Relaxed structures from a DFT study of a free-standing 2.96 nm thick (111) film of Ta (Im-3m); 31 atomic layers

They can include metastable forms, forms that only their symmetry keeps from distorting, and reference structures, such as a clean host or a free molecule. Many lattices were held, and may come from another functional.

A film (31 Ta atoms), relaxed in PBEsol:
31
Lattice="4.6793 0 0 2.3396 4.0524 0 0 0 43.7" pbc="T T F"
Ta 0 0 8.042
Ta 4.679 2.702 8.755
Ta 2.34 1.351 9.52
Ta 0 0 10.618
Ta 4.679 2.702 11.497
Ta 2.34 1.351 12.409
Ta 0 0 13.392
Ta 4.679 2.702 14.299
Ta 2.34 1.351 15.247
Ta 0 0 16.217
Ta 4.679 2.702 17.148
Ta 2.34 1.351 18.068
Ta 0 0 19.023
Ta 4.679 2.702 19.976
Ta 2.34 1.351 20.905
Ta 0 0 21.85
Ta 4.679 2.702 22.795
Ta 2.34 1.351 23.724
Ta 0 0 24.677
Ta 4.679 2.702 25.632
Ta 2.34 1.351 26.552
Ta 0 0 27.483
Ta 4.679 2.702 28.453
Ta 2.34 1.351 29.401
Ta 0 0 30.308
Ta 4.679 2.702 31.291
Ta 2.34 1.351 32.203
Ta 0 0 33.082
Ta 4.679 2.702 34.18
Ta 2.34 1.351 34.945
Ta 0 0 35.658

A film (31 Ta atoms), relaxed in r2SCAN:
31
Lattice="4.6793 0 0 2.3396 4.0524 0 0 0 43.7" pbc="T T F"
Ta 0 0 7.824
Ta 4.679 2.702 8.568
Ta 2.34 1.351 9.352
Ta 0 0 10.449
Ta 4.679 2.702 11.359
Ta 2.34 1.351 12.284
Ta 0 0 13.278
Ta 4.679 2.702 14.203
Ta 2.34 1.351 15.158
Ta 0 0 16.134
Ta 4.679 2.702 17.083
Ta 2.34 1.351 18.028
Ta 0 0 18.984
Ta 4.679 2.702 19.946
Ta 2.34 1.351 20.896
Ta 0 0 21.85
Ta 4.679 2.702 22.804
Ta 2.34 1.351 23.754
Ta 0 0 24.716
Ta 4.679 2.702 25.672
Ta 2.34 1.351 26.617
Ta 0 0 27.566
Ta 4.679 2.702 28.542
Ta 2.34 1.351 29.497
Ta 0 0 30.422
Ta 4.679 2.702 31.416
Ta 2.34 1.351 32.341
Ta 0 0 33.25
Ta 4.679 2.702 34.348
Ta 2.34 1.351 35.132
Ta 0 0 35.876
